Computed values

| formula | case | method | remark | result |
|---|---|---|---|---|
| the reaction SiFI2* → SiI2* + F* on Ni-terminated δ-Ni2Si(100) (axes b < a < c) | - | RPBE//rev-vdW-DF2 | - | transition-state energy relative to the adsorbed reactant 1.52 eV |
| Si(100)(2×1) with 0.5 ML OH and 0.5 ML H paired on each dimer, with OH confined to one side of the row | surface O atom (bonded to H and Si, and to Hf of the adsorbate; level with the adsorbate-free surface's top heavy atom; one of 2 alike) beside intact adsorbed HfCl4, coverage 0.85 per nm² | r2SCAN+rVV10 | - | bonded O–H distance 0.97 Å; bonded O–Si distance 1.71 Å; O–Hf bond length to the adsorbate 2.37 Å |
| O-deficient, Ca-doped monoclinic ZrO2 (P21/c), 9.38% of cation sites holding Ca and 4.69% of O sites empty for charge neutrality | stress-free, one quasi-random Zr29Ca3O61 cell | HSE06 | not checked against measurements | calculated band gap (counting any defect levels) 5.2 eV |
| Co(CH3)Cl on the Al/Co-terminated (110) surface of CoAl | - | rev-vdW-DF2 | - | net QTAIM charge on the adsorbate -1.16 e; work function change upon adsorption at one adsorbate per 0.91 nm² -0.15 eV; maximum harmonic vibrational wavenumber of the adsorbate 2997 cm^-1 |